Computed values

formula	symmetry	method	result	observed
Ni1 Pt5	Cmmm, no. 65	r2SCAN meta-GGA	mass per unit volume 19.46 g/cm^3; energy relative to competing phases -3 meV/atom; E_coh 5.58 eV atom⁻¹; electronic DOS g(E_F) 1.03 per eV per atom	-
Ag2 Ba1 S4 Sn1	I222, no. 23	r2SCAN+rVV10	mass per unit volume 5.04 g/cm^3; energy relative to competing phases -31 meV/atom; E_coh 3.97 eV atom⁻¹	density 4.994 g/cm³ (orthorhombic, directly measured density)
CaNiSi2O6	C2/c	r2SCAN+U	mass per unit volume 3.81 g/cm^3; energy relative to competing phases -15 meV/atom	-
Ba2 Ge1 P2	P21/c, no. 14	r2SCAN+rVV10	mass per unit volume 4.62 g/cm^3; energy relative to competing phases -32 meV/atom; E_coh 4.19 eV atom⁻¹	-